DFT results

ordered HgSe0.2Te0.8 in I-4, tetragonal
functional: DFT (r2SCAN)
mean atomic volume: 34.2 A^3/atom

Ti2ZrS2Se4 in P3m1, trigonal
functional: HSE06+D3(BJ)
heat of formation: -1.45 eV atom⁻¹

VCu2AuSe4 in P-42m, tetragonal
functional: DFT (r2SCAN)
frequency of the lowest Γ-point optical mode (negative values denote imaginary frequencies): 44.72 cm⁻¹
directionally averaged lattice thermal conductivity κL at room temperature: 2.458 W m⁻¹ K⁻¹
in-plane (⊥ c) lattice thermal conductivity at room temperature: 2.579 W m⁻¹ K⁻¹
κL along the c axis at room temperature: 2.215 W m⁻¹ K⁻¹
isotropic average of the lattice thermal conductivity tensor at room temperature in the absence of isotopic disorder: 2.470 W m⁻¹ K⁻¹

Ca2MgNBi in P4/mmm, tetragonal
functional: DFT (LDA)
mean atomic volume: 20.1 A^3/atom

MoTiSi2 in C2/m, monoclinic
functional: DFT (r2SCAN)
⟨d⟩ from the Mo site to its 12 NNs: 2.756 Å

Cu4CaP2 in R-3m, rhombohedral, (0001) plane strained biaxially by -0.5%
functional: DFT (PBEsol)
remark: without LO-TO splitting
highest-frequency Γ mode without LO–TO splitting: 300 cm⁻¹

lithium hexafluorotitanate (Li2TiF6) in P-31m, trigonal
functional: r2SCAN+D3(BJ)
heat of formation: -3.52 eV atom⁻¹

Zn2PtCa in P4/mmm, tetragonal
functional: MACE-MPA-0 (machine-learned potential)
mean atomic volume: 18.3 A^3/atom